| crystal | system | theory | remark | molybdenum 3d5/2 electron binding energy below the Fermi level after calibration against a single experimental peak [eV] | binding energy offset of the molybdenum 3d5/2 photoemission peak from the substrate's own peak [eV] |
|---|---|---|---|---|---|
| Mo(110), with half a layer of O in threefold hollows (2×1) | surface Mo atom (bonded to 2 O and 10 Mo, and to F of the adsorbate; 1.1 Å below the adsorbate-free surface's top heavy atom; one of 2 alike) beside reacted F2 (split into 2 × F (on Mo)), coverage 0.89 per nm² | RPBE ΔSCF on r2SCAN+rVV10 geometries | its lab check passed, but had no case like this; other products may be lower | 228.34 | 0.44 |